{"compound": "MgCd3O4", "space_group": "Pm-3m", "method": "PBE+D3", "shear modulus (Hill average) [GPa]": 53.80, "Young's modulus (Hill average) [GPa]": 141.6, "Poisson's ratio (Hill average)": 0.316, "longitudinal speed of sound in a polycrystal [km/s]": 5.395, "transverse speed of sound in a polycrystal [km/s]": 2.796, "elastic Debye temperature [K]": 398.0}
{"compound": "InGaAl2AsSb3", "space_group": "Pm", "method": "PBEsol", "shear modulus (Hill average) [GPa]": 26.96, "Young's modulus (Hill average) [GPa]": 69.10, "highest zone-centre vibration of the computed cell [cm⁻¹]": 319.4, "energy of mixing from Ga2Al2AsSb3 and In2Al2AsSb3 in the Pm structure [meV/atom]": 4.488, "Poisson's ratio (Hill average)": 0.281, "Vickers hardness (empirical estimate) [GPa]": 4.071}
{"compound": "ordered Al0.5Ga0.5PO4", "space_group": "#5", "method": "MACE-MPA-0 (machine-learned potential)", "shear modulus (Hill average) [GPa]": 25.69, "Young's modulus (Hill average) [GPa]": 49.79, "energy of mixing from GaPO4 and AlPO4 in the C2221 structure [meV/atom]": -1.909, "Poisson's ratio (Hill average)": -0.031, "longitudinal speed of sound in a polycrystal [km/s]": 4.468, "transverse speed of sound in a polycrystal [km/s]": 3.206}
{"compound": "Ba4SnPb3S8", "space_group": "P1", "method": "PET-OMat-S (machine-learned potential)", "shear modulus (Hill average) [GPa]": 14.44, "Young's modulus (Hill average) [GPa]": 36.88, "highest zone-centre vibration of the computed cell [cm⁻¹]": 239.7, "energy of mixing from BaSnS2 and BaPbS2 in the P21/c structure [meV/atom]": 1.911, "Poisson's ratio (Hill average)": 0.277, "longitudinal speed of sound in a polycrystal [km/s]": 3.046}
{"compound": "Sn2TiSr2BaO9", "space_group": "#164", "method": "PBE", "shear modulus (Hill average) [GPa]": 89.83, "Young's modulus (Hill average) [GPa]": 224.2, "elastic constant C11 [GPa]": 269.3, "elastic constant C12 [GPa]": 87.75, "elastic constant C13 [GPa]": 87.74, "elastic constant C33 [GPa]": 267.4}
{"compound": "Sn2AuCu2Mn3", "space_group": "#6", "method": "MACE-MPA-0 (machine-learned potential)", "shear modulus (Hill average) [GPa]": 32.39, "Young's modulus (Hill average) [GPa]": 85.45, "highest zone-centre vibration of the computed cell [cm⁻¹]": 185.4, "Poisson's ratio (Hill average)": 0.319, "longitudinal speed of sound in a polycrystal [km/s]": 3.585, "transverse speed of sound in a polycrystal [km/s]": 1.847}
{"compound": "Al5Cu2Ni2Pt", "space_group": "#156", "method": "EAM (force field)", "shear modulus (Hill average) [GPa]": 17.41, "Young's modulus (Hill average) [GPa]": 48.90, "elastic constant C11 [GPa]": 107.0, "elastic constant C12 [GPa]": 90.93, "elastic constant C13 [GPa]": 57.78, "elastic constant C33 [GPa]": 139.9}
{"compound": "Si5C3Sn2", "space_group": "#8", "method": "MACE-MPA-0 (machine-learned potential)", "shear modulus (Hill average) [GPa]": 24.19, "Young's modulus (Hill average) [GPa]": 59.60, "highest zone-centre vibration of the computed cell [cm⁻¹]": 760.7, "Poisson's ratio (Hill average)": 0.232, "longitudinal speed of sound in a polycrystal [km/s]": 4.146, "transverse speed of sound in a polycrystal [km/s]": 2.450}
{"compound": "Ag2In3", "space_group": "P-3m1", "method": "MACE-MPA-0 (machine-learned potential)", "shear modulus (Hill average) [GPa]": 5.54, "Young's modulus (Hill average) [GPa]": 15.98, "elastic constant C11 [GPa]": 55.82, "elastic constant C12 [GPa]": 45.73, "elastic constant C13 [GPa]": 38.54, "elastic constant C33 [GPa]": 54.60}
{"compound": "W2MoTaCN3", "space_group": "#156", "method": "PET-OMat-S (machine-learned potential)", "shear modulus (Hill average) [GPa]": 219.7, "Young's modulus (Hill average) [GPa]": 544.2, "elastic constant C11 [GPa]": 618.5, "elastic constant C12 [GPa]": 220.0, "elastic constant C13 [GPa]": 181.1, "elastic constant C33 [GPa]": 727.0}
{"compound": "Bi4O4TeSe", "space_group": "#65", "method": "PBEsol", "shear modulus (Hill average) [GPa]": 36.57, "Young's modulus (Hill average) [GPa]": 95.67, "highest zone-centre vibration of the computed cell [cm⁻¹]": 451.0, "energy of mixing from Bi2O2Se and Bi2O2Te in the I4/mmm structure [meV/atom]": 8.327}
{"compound": "CsAg3Cl4", "space_group": "Pm-3m", "method": "PBEsol", "shear modulus (Hill average) [GPa]": 9.16, "Young's modulus (Hill average) [GPa]": 25.25, "highest zone-centre vibration of the computed cell [cm⁻¹]": 292.8, "Poisson's ratio (Hill average)": 0.378, "longitudinal speed of sound in a polycrystal [km/s]": 3.103, "transverse speed of sound in a polycrystal [km/s]": 1.376}
{"compound": "Li4SiO4", "space_group": "Cmcm", "method": "MACE-MPA-0 (machine-learned potential)", "shear modulus (Hill average) [GPa]": 53.91, "Young's modulus (Hill average) [GPa]": 134.4, "highest zone-centre vibration of the computed cell [cm⁻¹]": 870.9, "Poisson's ratio (Hill average)": 0.247, "longitudinal speed of sound in a polycrystal [km/s]": 8.286, "transverse speed of sound in a polycrystal [km/s]": 4.805, "measured": "Li4SiO4 (P21/m): Young's modulus 138 GPa (ceramic), Poisson's ratio 0.24 (polycrystal, 293 K, 10% porosity)"}
{"compound": "Sn3Ge3Si4", "space_group": "R3m", "method": "PET-OMAD-S (machine-learned potential)", "shear modulus (Hill average) [GPa]": 29.63, "Young's modulus (Hill average) [GPa]": 76.55, "elastic constant C11 [GPa]": 106.3, "elastic constant C12 [GPa]": 40.28, "elastic constant C13 [GPa]": 35.46, "elastic constant C33 [GPa]": 116.8}
{"compound": "ordered Sn0.25Ge0.25Si0.5O2", "space_group": "#71", "method": "MACE-MPA-0 (machine-learned potential)", "shear modulus (Hill average) [GPa]": 138.5, "Young's modulus (Hill average) [GPa]": 346.8, "highest zone-centre vibration of the computed cell [cm⁻¹]": 873.6, "energy of mixing from GeSiO4 and SnSiO4 in the Cmmm structure [meV/atom]": 24.78}
{"compound": "PdCo3", "space_group": "#25", "method": "EAM (force field)", "shear modulus (Hill average) [GPa]": 55.71, "Young's modulus (Hill average) [GPa]": 151.4, "Poisson's ratio (Hill average)": 0.359}
{"compound": "SnZnO3", "space_group": "#12", "method": "LDA", "shear modulus (Hill average) [GPa]": 48.67, "Young's modulus (Hill average) [GPa]": 130.9}
{"compound": "ordered Ba2AlTa0.5Nb0.5O6", "space_group": "#139", "method": "PBE", "shear modulus (Hill average) [GPa]": 102.3, "Young's modulus (Hill average) [GPa]": 251.2, "highest zone-centre vibration of the computed cell [cm⁻¹]": 840.8, "energy of mixing from Ba2AlTaO6 and Ba2AlNbO6 in the P4/mmm structure [meV/atom]": 0.072}
{"compound": "Te2S", "space_group": "#5", "method": "MACE-MPA-0+D3(BJ) (machine-learned potential)", "remark": "doubtful: this method may have relaxed the cell to another structure than the given one", "shear modulus (Hill average) [GPa]": 8.01, "Young's modulus (Hill average) [GPa]": 22.95, "highest zone-centre vibration of the computed cell [cm⁻¹]": 147.4, "Poisson's ratio (Hill average)": 0.432}
{"compound": "GaScO3", "space_group": "#12", "method": "PBE", "shear modulus (Hill average) [GPa]": 64.66, "Young's modulus (Hill average) [GPa]": 168.6}
{"compound": "MoCrN2", "space_group": "#194", "method": "SevenNet-0 (machine-learned potential)", "shear modulus (Hill average) [GPa]": 93.78, "Young's modulus (Hill average) [GPa]": 255.7, "elastic constant C11 [GPa]": 543.2, "elastic constant C12 [GPa]": 266.6, "elastic constant C13 [GPa]": 150.9, "elastic constant C33 [GPa]": 588.5}
{"compound": "ordered HfGe0.5Si0.5O4", "space_group": "#82", "method": "SevenNet-l3i5 (machine-learned potential)", "shear modulus (Hill average) [GPa]": 90.09, "Young's modulus (Hill average) [GPa]": 238.5, "elastic constant C11 [GPa]": 386.3, "elastic constant C12 [GPa]": 182.8, "elastic constant C13 [GPa]": 147.6, "elastic constant C33 [GPa]": 318.5}
{"compound": "ordered Sc0.75Al0.25N", "space_group": "#221", "method": "PET-MAD-S 1.6 (machine-learned potential)", "shear modulus (Hill average) [GPa]": 172.9, "Young's modulus (Hill average) [GPa]": 408.6, "energy of mixing from ScN and AlN in the Fm-3m structure [meV/atom]": 121.9, "Poisson's ratio (Hill average)": 0.182, "longitudinal speed of sound in a polycrystal [km/s]": 10.23, "transverse speed of sound in a polycrystal [km/s]": 6.382}
{"compound": "PbSrBa2O", "space_group": "#123", "method": "PBE", "remark": "doubtful", "shear modulus (Hill average) [GPa]": 25.99, "Young's modulus (Hill average) [GPa]": 63.08, "Poisson's ratio (Hill average)": 0.213, "longitudinal speed of sound in a polycrystal [km/s]": 3.416, "transverse speed of sound in a polycrystal [km/s]": 2.062, "elastic Debye temperature [K]": 214.2}
{"compound": "Al2In5As5Sb2", "space_group": "#160", "method": "SevenNet-0 (machine-learned potential)", "shear modulus (Hill average) [GPa]": 16.48, "Young's modulus (Hill average) [GPa]": 43.99, "elastic constant C11 [GPa]": 67.14, "elastic constant C12 [GPa]": 32.97, "elastic constant C13 [GPa]": 31.79, "elastic constant C33 [GPa]": 72.47}
{"compound": "ordered Cd0.75Zn0.25Se0.25S0.75", "space_group": "#25", "method": "PBE", "shear modulus (Hill average) [GPa]": 19.51, "Young's modulus (Hill average) [GPa]": 52.25, "energy of mixing from Cd3ZnSe4 and Cd3ZnS4 in the Pmm2 structure [meV/atom]": 1.406}
{"compound": "HfZrGe2O8", "space_group": "P2", "method": "PBEsol", "shear modulus (Hill average) [GPa]": 53.21, "Young's modulus (Hill average) [GPa]": 145.3, "highest zone-centre vibration of the computed cell [cm⁻¹]": 835.8, "Poisson's ratio (Hill average)": 0.365, "longitudinal speed of sound in a polycrystal [km/s]": 6.385, "transverse speed of sound in a polycrystal [km/s]": 2.941}
{"compound": "L10 PtNi", "space_group": "#123", "method": "MEAM (force field)", "shear modulus (Hill average) [GPa]": 84.62, "Young's modulus (Hill average) [GPa]": 226.3}
{"compound": "ScLa3Ge3", "space_group": "#187", "method": "r²SCAN", "shear modulus (Hill average) [GPa]": 29.12, "Young's modulus (Hill average) [GPa]": 74.98, "elastic constant C11 [GPa]": 104.1, "elastic constant C12 [GPa]": 54.94, "elastic constant C13 [GPa]": 40.65, "elastic constant C33 [GPa]": 67.74}
{"compound": "ordered CdTe0.25S0.25Se0.5", "space_group": "#8", "method": "PBE", "shear modulus (Hill average) [GPa]": 14.46, "Young's modulus (Hill average) [GPa]": 39.05, "highest zone-centre vibration of the computed cell [cm⁻¹]": 237.4, "energy of mixing from Cd2SSe and Cd2TeSe in the Cm structure [meV/atom]": 12.48, "Poisson's ratio (Hill average)": 0.350, "longitudinal speed of sound in a polycrystal [km/s]": 3.458}
{"compound": "c-ZrO2", "method": "LDA", "shear modulus (Hill average) [GPa]": 120.2, "Young's modulus (Hill average) [GPa]": 314.4, "Poisson's ratio (Hill average)": 0.308, "longitudinal speed of sound in a polycrystal [km/s]": 8.197, "transverse speed of sound in a polycrystal [km/s]": 4.315, "elastic Debye temperature [K]": 654.6, "measured": "Young's modulus 210 GPa (cubic), Poisson's ratio 0.31 (cubic, 298 K); ZrO2 (baddeleyite, P21/c): shear modulus 97 GPa; ZrO2 (phase not stated): longitudinal speed of sound 7020 m/s (ceramic, sample density 5.70 g/cm3), transverse speed of sound 3660 m/s (ceramic, sample density 5.70 g/cm3)"}
{"compound": "Li2BrCl", "space_group": "P4/mmm", "method": "PET-MAD-S 1.6 (machine-learned potential)", "shear modulus (Hill average) [GPa]": 20.25, "Young's modulus (Hill average) [GPa]": 50.09, "energy of mixing from LiCl and LiBr in the Fm-3m structure [meV/atom]": 15.15, "Poisson's ratio (Hill average)": 0.236, "longitudinal speed of sound in a polycrystal [km/s]": 4.513, "transverse speed of sound in a polycrystal [km/s]": 2.651}